[DFT (PBEsol)] Q³ α-cristobalite SiO2(101) surface (4.9 SiOH nm⁻²), band of the bend of OH bonded to Ge (the lower in wavenumber of 2 such; one mode per cell) at the reacting site after the step Ge-O-H* + HfCl4 → Ge-O-HfCl3* + HCl (earlier: GeCl4 binds at O-H and loses Cl as HCl, then H2O replaces the grafted group's Cl with OH, releasing HCl (three times)), lateral cell size 1.6 nm² (remark: such values missed their lab check in r2SCAN+rVV10; the product may have lower forms): harmonic frequency ω = 929 1/cm
[DFT (r2SCAN)] wurtzite GaN (P63mc), Si on Ga's site next to a vacancy of Ga, charge -2, C1 symmetry, local vibrational mode: the 4th highest of 6 found about its light atoms, in a phonon gap (remark: its lab check passed, but had no case like this; the defect has a further local mode, which wasn't calculated): harmonic frequency ω = 450 1/cm, harmonic frequency with the defect's ²⁸Si replaced by ³⁰Si = 447 1/cm, harmonic vibrational frequency with one ¹⁴N atom 1.69 Å from the defect's Si replaced by ¹⁵N = 445 1/cm
[HSE06 at r2SCAN's lattice] o-hafnium(IV) oxide (Pca21), N-Y pair (NO–YHf), charge +2, at a 3-fold site of O, C1 symmetry, local vibrational mode: the only one (remark: its lab check passed, but had no case like this): harmonic frequency ω = 998 1/cm
[HSE06-D3(BJ)] β-Si3N4(0001) with 6.0 NH2 and 6.0 NH per nm², band of the rock of NH2 bonded to Si (mixed with the bend of CH bonded to two C and Ru; 2 modes per cell) at the reacting site after the step N-H* + RuCp2 → N-Ru(C5H5)* + CpH, 1.5 nm² cell (remark: such values missed their lab check in r2SCAN+rVV10; the product may have lower forms): ω_harm (intensity-weighted mean) = 923 1/cm
[RPBE at r2SCAN's lattice] romarchite (tin(II) oxide), F-H pair (F_O–H_i), charge 0, C2 but nearly C2v symmetry, local vibrational mode: the 2nd highest of 3: harmonic frequency ω = 704 1/cm
[DFT (PBEsol)] hydroxylated α-Al2O3(0001) with a bridging OH density of 15.3 nm⁻², band of the O-H stretch of hydrogen-bonded OH bonded to three Al (one mode per cell) at the reacting site after the step O-SiMe3* + Al2Me6 → O-Al2Me5* + SiMe4 (earlier: SiMe3(NMe2) binds at O-H and loses NMe2 as HNMe2), lateral cell size 1.4 nm² (remark: such values missed their lab check in r2SCAN+rVV10; the product may have lower forms): harmonic frequency ω = 2950 1/cm
[PBEsol at r2SCAN's lattice] zinc blende indium monophosphide, P-vacancy pair (PIn–VIn), charge -1, Cs symmetry, local vibrational mode: the 2nd highest of 10 found about its light atoms (remark: further local modes may be missing): vibrational wavenumber in the harmonic approximation using a cell with 64 sites and a single k point = 361 1/cm
[r2SCAN+rVV10] Ir(111) (clean), band of the C-H stretch of CH3 bonded to N (the 3rd highest in wavenumber of 3 such; one mode per cell) at the reacting site before the step NMe2* + H* → HNMe2 (earlier: HNMe2 dissociates at a bond to H), lateral cell size 1.0 nm² (remark: such values missed their lab check in r2SCAN+rVV10): harmonic frequency ω = 2826 1/cm, Morse-estimated fundamental ν01 = 2659 1/cm, ω_harm (D in place of H) = 2053 1/cm
[RPBE at r2SCAN's lattice] B3 aluminium arsenide, vacancy-H pair (V_Al–H_i), charge -2, C3v symmetry, local vibrational mode: the 2nd highest of 2, a bend or wag of H across its bond to As, 2-fold degenerate: vibrational wavenumber in the harmonic approximation using a cell with 64 sites and a single k point = 516 1/cm
[rev-vdW-DF2] H/Si(100)-(2×1) at 1 ML coverage (one H on each dimerized Si), band of the Si-H stretch of SiH bonded to three Si (the 3rd highest in wavenumber of 3 such; one mode per cell) at the reacting site after the step Si-H* + Ir(acac)3 → Si-Ir(acac)2* + Hacac, lateral cell size 1.2 nm² (remark: the product may have lower forms): harmonic frequency ω = 2049 1/cm
[RPBE at r2SCAN's lattice] monoclinic ZrO2 (P21/c), Al on Zr's site next to Si on Zr's site, charge -1, C1 symmetry, local vibrational mode: the 3rd highest of 3 (remark: its lab check passed, but had no case like this; may lie within the host's longitudinal optical band): vibrational wavenumber in the harmonic approximation using a cell with 72 sites and a single k point = 830 1/cm
[RPBE at r2SCAN's lattice] zinc-blende SiGe (F-43m), C on Si's site next to a vacancy of Si, an ordered alloy, charge +1, Cs symmetry, local vibrational mode: the 3rd highest of 3 (remark: the cell may be too small; may depend on the cell's size and k-points): harmonic frequency ω = 486 1/cm
[rev-vdW-DF2] a-InGaZnO4 (6.9 OH/nm²), band of the Ga-O stretch of OH bonded to Ga (one mode per cell) at the reacting site after the step O-H* + SiMe3(NMe2) → O-SiMe3* + HNMe2, lateral cell size 1.2 nm² (remark: such values missed their lab check in r2SCAN+rVV10; one small patch, and a learned potential made the glass; the product may have lower forms): harmonic frequency ω = 587 1/cm
[DFT (PBEsol)] Ru(0001) (clean), band of the in-plane vibration of H bonded to three Ru (mixed with the up-and-down vibration of H bonded to three Ru; the higher in wavenumber of 2 such; one mode per cell) at the reacting site after the step C5H5* → C5H4* + H* (earlier: Cp is adsorbed alone), lateral cell size 1.0 nm² (remark: such values missed their lab check in r2SCAN+rVV10; the product may have lower forms): harmonic frequency ω = 850 1/cm
[r2SCAN+rVV10] Mo(110) (clean), band of the rock of CH3 bonded to Ga (the higher in wavenumber of 2 such; one mode per cell) at the reacting site after the step GaMe3 → GaMe2* + Me*, lateral cell size 1.1 nm² (remark: such values missed their lab check in r2SCAN+rVV10; the product may have lower forms): harmonic frequency ω = 755 1/cm, ω_harm (D in place of H) = 579 1/cm
[HSE06 at r2SCAN's lattice] zinc blende cadmium(II) telluride (F-43m), As-P pair (AsTe–PTe), charge +2, C1 symmetry, local vibrational mode: the 3rd highest of 5 found about its light atoms (remark: the defect has a further local mode, which wasn't calculated): vibrational wavenumber in the harmonic approximation using a cell with 64 sites and a single k point = 284 1/cm
[hybrid DFT (HSE06)] 2H-tungsten(IV) selenide, substitutional P on the Se site (PSe), 2H polytype, at the measured lattice, charge 0, C3v symmetry, local vibrational mode: the 2nd highest of 2, mainly a stretch of W-P, degenerate: harmonic frequency ω = 359 1/cm
[HSE06 at r2SCAN's lattice] hexagonal lanthanum sesquioxide (P-3m1), N-vacancy pair (NO–VO), charge 0, at a 4-fold site of O and a 6-fold site of O, Cs symmetry, local vibrational mode: the only one (remark: its lab check passed, but had no case like this; may lie within the host's longitudinal optical band): harmonic frequency ω = 564 1/cm
[r2SCAN+rVV10] otherwise Cl-terminated Ge(001)-2×1, band of the symmetric Si-H stretch of SiH3 bonded to Ge (one mode per cell) at the reacting site after the step SiH4(g) → SiH3* + H* (at the two atoms of one dimer (bare Ge and bare Ge)), lateral cell size 2.6 nm² (remark: the product may have lower forms): harmonic frequency ω = 2224 1/cm, Morse-estimated fundamental ν01 = 2147 1/cm, ω_harm (D in place of H) = 1581 1/cm
[HSE06 at r2SCAN's lattice] zinc blende gallium monoarsenide (F-43m), N-vacancy pair (NAs–VAs), charge +1, C1 symmetry, local vibrational mode: the highest of 3, mainly a stretch of Ga-N (remark: the cell may be too small): vibrational wavenumber in the harmonic approximation using a cell with 64 sites and a single k point = 542 1/cm
[RPBE at r2SCAN's lattice] 4H-SiC (P63mc), Mg on Si's site next to vanadium (V, which isn't a vacancy) on Si's site, 4H polytype, charge -1, Cs symmetry, local vibrational mode: the 3rd highest of 5, mostly of atoms other than the defect's Mg, in a phonon gap (remark: its lab check passed, but had no case like this; the structure may be metastable in r2SCAN): harmonic frequency ω = 702 1/cm
[RPBE at r2SCAN's lattice] zinc blende gallium(III) antimonide, vacancy-H pair (V_Sb–H_i), charge 0, Cs symmetry, local vibrational mode: the 2nd highest of 3, a bend or wag of H across its bond to Ga: vibrational wavenumber in the harmonic approximation using a cell with 64 sites and a single k point = 456 1/cm